gas-phase dissociation c-C4H2F6 → C4HF6 (SMILES FC1(F)[CH]C(F)(F)C1(F)F) + H, parent molecule: 1,1,2,2,3,3-hexafluorocyclobutane / ωB97M-V//ωB97X-D3(BJ) (remark: not checked against measurements) / D_0: 4.43 eV
Ru(CO)₃(g) dissociating to Ru(CO)₂(g) and CO(g) / PBE0-D3(BJ)//ωB97X-D3(BJ) (remark: not checked against measurements) / D_0: 1.79 eV
the gas-phase dissociation TiCp(OMe)2 → Ti(OMe)2 + Cp / PBE0-D3(BJ)//ωB97X-D3(BJ) (remark: not checked against measurements) / D_0: 3.97 eV
gas-phase dissociation ZnCl(dmp) → ZnCl + dmp, dmp: 3-dimethylaminopropyl / ωB97M-V//ωB97X-D3(BJ) (remark: not checked against measurements) / D_0: 3.60 eV
gas-phase dissociation Ta(NtBu)(NMe2) → Ta(NMe2) + NtBu / PBE0-D3(BJ)//ωB97X-D3(BJ) (remark: not checked against measurements) / D_0: 5.80 eV
gas-phase dissociation GeMe3(OCH2CF3) → GeMe2(OCH2CF3) + CH3 / ωB97M-V//ωB97X-D3(BJ) (remark: not checked against measurements) / D_0: 3.44 eV
the gas-phase dissociation SiHCl → SiH + Cl / CCSD(T)//ωB97X-D3(BJ) (remark: not checked against measurements) / D_0: 4.38 eV
gas-phase dissociation SnMe2(tBu) → SnMe2 + tBu / ωB97M-V//ωB97X-D3(BJ) (remark: not checked against measurements) / D_0: 1.28 eV
gas-phase atomization of OF to O + F / B2GP-PLYP-D3(BJ)//ωB97X-D3(BJ) (remark: not checked against measurements) / D_0: 2.03 eV
Pd(O₂CH)₂(g) dissociating to Pd(O₂CH)(g) and O₂CH(g) / B2GP-PLYP-D3(BJ)//ωB97X-D3(BJ) (remark: not checked against measurements) / D_0: 3.47 eV
gas-phase dissociation Ir(C4H6) → Ir + 1,3-C4H6, ligand: butadiene / CCSD(T)//ωB97X-D3(BJ) (remark: not checked against measurements; some of this molecule's thresholds have a large triples correction; includes a large, rough spin-orbit shift) / D_0: 2.28 eV
Ir(O₂CH)₂(g) dissociating to Ir(O₂CH)(g) and O₂CH(g) / B2GP-PLYP-D3(BJ)//ωB97X-D3(BJ) (remark: not checked against measurements; a ground state's spin is unsure) / D_0: 5.19 eV
the gas-phase dissociation InF3(PMe3) → InF3 + PMe3 / B2GP-PLYP-D3(BJ)//ωB97X-D3(BJ) (remark: not checked against measurements) / D_0: 1.75 eV
gas-phase dissociation AlH2(nPr) → AlH(nPr) + H / r²SCAN-D4//ωB97X-D3(BJ) (remark: not checked against measurements) / D_0: 3.41 eV
the gas-phase dissociation SiF(NH3) → Si(NH3) + F / ωB97M-V//ωB97X-D3(BJ) (remark: not checked against measurements) / D_0: 5.97 eV
gas-phase dissociation AlMe2(iPr) → AlMe(iPr) + CH3 / CCSD(T)//ωB97X-D3(BJ) (remark: not checked against measurements) / D_0: 3.52 eV